{"formula": "ScBrI2", "sg": "C2/m", "xc": "PET-OMAD-S+D3(BJ) (machine-learned potential)", "formation energy per atom [eV/atom]": -1.69}
{"formula": "ScTaB2", "sg": "No. 38", "xc": "optB88-vdW", "remark": "doubtful: it includes the strain energy of another functional's geometry", "formation energy per atom [eV/atom]": -0.64}
{"formula": "Rb2Au6Se3S", "sg": "Cm", "xc": "r2SCAN", "formation energy per atom [eV/atom]": -0.51}
{"formula": "PbSiS4", "sg": "No. 82", "xc": "PBEsol", "formation energy per atom [eV/atom]": -0.33}
{"formula": "BiGaO2S", "sg": "No. 99", "xc": "HSE06", "remark": "doubtful: it includes the strain energy of another functional's geometry", "formation energy per atom [eV/atom]": -1.22}
{"formula": "LaMg2Zn2", "sg": "No. 12", "xc": "WC", "formation energy per atom [eV/atom]": -0.17}
{"formula": "InGa2P2Sb", "sg": "No. 8", "xc": "r2SCAN+rVV10+SOC", "formation energy per atom [eV/atom]": -0.25}
{"formula": "Li2HgGeS2Se2", "sg": "No. 5", "xc": "MS2", "remark": "doubtful: it includes the strain energy of another functional's geometry", "formation energy per atom [eV/atom]": -0.77}
{"formula": "Ta3Nb", "sg": "No. 225", "xc": "RPA@r2SCAN", "formation energy per atom [eV/atom]": -0.01}
{"formula": "Zr2TiC", "sg": "No. 187", "xc": "RPA@r2SCAN", "formation energy per atom [eV/atom]": -0.45}
{"formula": "Hf2SnPtSe8", "sg": "No. 156", "xc": "LDA", "remark": "doubtful: it includes the strain energy of another functional's geometry", "formation energy per atom [eV/atom]": -0.84}
{"formula": "LaGaAl", "sg": "No. 194", "xc": "PBEsol", "formation energy per atom [eV/atom]": -0.59}
{"formula": "MgZnS2", "sg": "No. 59", "xc": "PET-OMAD-S (machine-learned potential)", "formation energy per atom [eV/atom]": -1.01}
{"formula": "RuPtCoNi5", "sg": "P4/mmm", "xc": "HSE06", "formation energy per atom [eV/atom]": -0.12}
{"formula": "FeGa2", "sg": "No. 225", "xc": "LDA", "remark": "not the ground state; doubtful", "formation energy per atom [eV/atom]": 0.06}
{"formula": "Sr2PdPtSn6", "sg": "No. 38", "xc": "PBEsol", "formation energy per atom [eV/atom]": -0.64}